- Si-site vacancy close to the SiO2/Si0.5Ge0.5(001) interface with relaxed Si0.5Ge0.5, z = 8.9 Å into Si0.5Ge0.5, with z = 0 at interface 2, site surrounded by 2 Ge and 2 Si nearest neighbours: HSE06 (remark: one site in one model; one charge is only metastable; this method missed its lab check) E_t − E_v (+1/0), Si0.5Ge0.5 -0.05 eV, depth of the (+1/0) level below the Si0.5Ge0.5 conduction band minimum 0.98 eV, thermodynamic transition level ε(+1/0) relative to the valence band maximum of amorphous SiO2 4.20 eV, (+1/0) charge transition level below the CBM of amorphous SiO2 3.27 eV